First-principles data

* Fe3GaSi2 in P6/mmm, (11-20) surface: r2SCAN E_surf 2.11 J m-2
* ScTiGe4 in Amm2, (113) slab: r2SCAN E_surf 1.15 J m-2
* HgAsP in R3m, (11-20) slab: r2SCAN+rVV10 (remark: perhaps lowered by a distortion) E_surf 0.67 J m-2
* Ti4V3Mn5 in Amm2, (311) slab: r2SCAN E_surf 2.31 J m-2